HSE06+rVV10 on r2SCAN+rVV10 geometries gives one manganese atom on a suspended hexagonal BN single layer containing a double vacancy (remark: not checked against measurements; leaving the opening costs more) an Eb for penetration through the sheet, from the landing site of 0.04 eV. HSE06+rVV10 on r2SCAN+rVV10 geometries gives Fe single atom + 2 V_S (adjacent, both top layer) in free-standing 1H-MoS2 monolayer (remark: not checked against measurements; assumes that the spin changes freely) a ΔE‡ for downward passage through the sheet, relative to the landing site on the upper face of 3.67 eV and a crossing barrier from the lower face to the upper face, with the landed adatom as initial state of 2.27 eV.